Calculated properties

r²SCAN gives PdNi₈Ca₃ (#166) a resistivity times mean free path along worst axis of 26.3 ×10⁻¹⁶ Ω m² and a spin polarisation of current of 21 %.

r2SCAN+rVV10 gives C12H12Cl3N2Sb (P-1) a hole mass (at 13° from [110]) of 2.7 m_e, a hole mass (at 15° from [1−10]) of 5.2 m_e and a hole mass (at 7° from the normal to the ab plane) of 17 m_e.

r²SCAN predicts that BaHgSe₂O₈ (#148) has a mean electron effective mass of 0.51 electron masses.

HSE predicts that PtGaO4 (I41md) has a theoretical least direct gap of 0.50 eV.

r2SCAN+rVV10 gives Tl2ZrSe3 (P21/m) an energy above hull of 0.0 meV/atom, a cohesive energy of 4.18 eV/atom, a density of 7.30 g/cm³ and a formation energy with spin-orbit coupling of -1.006 eV/atom.

r2SCAN+rVV10 predicts that Ba₇SbS₅ (#63) has a nearest neighbours (Ba–S) of 3.10 Å and a nearest neighbours (Ba–Sb) of 3.45 Å.

r²SCAN gives Ga₃Hf₅ (#193) an elastic constant (C11) of 249 GPa, an elastic constant (C12) of 96.0 GPa, an elastic constant (C13) of 58.0 GPa, an elastic constant (C33) of 236 GPa and an elastic constant (C44) of 78.1 GPa.

r²SCAN gives CoMoTaTi (#216) a net magnetic moment of 0.00 μB per atom.